Calculated properties

Be2HgTe3 (Pmn21), hydrogen in an interstitial position
functional: the study of a defect (r2SCAN+rVV10, against HSE06's band edges)
ΔE_f of the defect at midgap under optimal growth conditions for its formation: 1.20 eV

PaOI3 (Pnma), zirconium dopant on a protactinium site
functional: the study of a defect (r2SCAN+rVV10, against HSE06's band edges, with one trapped carrier's self-interaction removed)
ΔE_f of the defect at midgap under optimal growth conditions for its formation: 0.79 eV

AsTeS2 (P1), interstitial H
functional: the study of a defect (r2SCAN+rVV10, against HSE06's band edges)
ΔE_f of the defect at midgap under optimal growth conditions for its formation: 1.24 eV

CaSiN2 (I-42d), boron dopant on a silicon site
functional: the study of a defect (r2SCAN, against HSE06's band edges)
ΔE_f of the defect at midgap under optimal growth conditions for its formation: 1.89 eV

Si2H2S3 (Pnma), phosphorus dopant on a sulfur site
functional: the study of a defect (r2SCAN+rVV10, against HSE06's band edges)
ΔE_f of the defect at midgap under optimal growth conditions for its formation: 1.35 eV

AlInN2 (Pna21), zirconium dopant on an aluminum site
functional: the study of a defect (r2SCAN+rVV10, against HSE06's band edges)
ΔE_f of the defect at midgap under optimal growth conditions for its formation: 0.13 eV

Cd3GeTe4 (I-42m), hydrogen in an interstitial position
functional: the study of a defect (r2SCAN+rVV10, against HSE06's band edges, with one trapped carrier's self-interaction removed)
ΔE_f of the defect at midgap under optimal growth conditions for its formation: 0.76 eV

YKSiS4 (P21), phosphorus dopant on a sulfur site
functional: the study of a defect (r2SCAN+rVV10, against HSE06's band edges)
ΔE_f of the defect at midgap under optimal growth conditions for its formation: 1.44 eV

SnCaBa2Te4 (P2/m), hydrogen in an interstitial position
functional: the study of a defect (r2SCAN, against HSE06's band edges)
ΔE_f of the defect at midgap under optimal growth conditions for its formation: 1.49 eV

Te4O9 (R-3), antimony dopant on a tellurium site
functional: the study of a defect (r2SCAN+rVV10, against HSE06's band edges, with one trapped carrier's self-interaction removed)
ΔE_f of the defect at midgap under optimal growth conditions for its formation: 1.69 eV

BC2N (Pmm2), interstitial H
functional: the study of a defect (r2SCAN+rVV10, against HSE06's band edges)
ΔE_f of the defect at midgap under optimal growth conditions for its formation: 5.01 eV

Al2BiYO6 (Pmc21), sodium in an interstitial position
functional: the study of a defect (r2SCAN, against HSE06's band edges, with one trapped carrier's self-interaction removed)
ΔE_f of the defect at midgap under optimal growth conditions for its formation: 4.69 eV
sodium interstitial defect formation energy relative to the pure element, with the Fermi level at midgap: 2.88 eV

Al4SiCN4 (R3m), beryllium dopant on an aluminum site
functional: the study of a defect (r2SCAN, against HSE06's band edges)
ΔE_f of the defect at midgap under optimal growth conditions for its formation: 1.16 eV

Ga3InO6 (Cm), hydrogen in an interstitial position
functional: the study of a defect (r2SCAN, against HSE06's band edges)
ΔE_f of the defect at midgap under optimal growth conditions for its formation: -0.51 eV

CuPN2 (I-42d), hydrogen in an interstitial position
functional: the study of a defect (r2SCAN+rVV10, against HSE06's band edges)
ΔE_f of the defect at midgap under optimal growth conditions for its formation: 2.38 eV
E_f(H_i⁺, E_F = E_VBM): 0.68 eV

K3BiO (C2/m), interstitial H
functional: the study of a defect (r2SCAN+rVV10, against HSE06's band edges)
ΔE_f of the defect at midgap under optimal growth conditions for its formation: 1.24 eV